With PBEsol, we obtain for BaCuHfO4 [I4mm, no. 107] (under 8 GPa pressure) a lattice constant a of 3.730 Å, a density of 8.399 g/cm³, a mean distance to the nearest neighbour of 2.052 Å and a mean distance from the Hf site to its 4 nearest neighbours of 2.079 Å.

With PBEsol, we obtain for Nb4CN3 [R-3m, no. 166] (+3% shear, axes [0001] and [1-100]) a mean distance to the nearest neighbour of 2.170 Å, a shortest distance from C to its first shell of neighbours of 2.168 Å and a longest distance from C to its first shell of neighbours of 2.176 Å.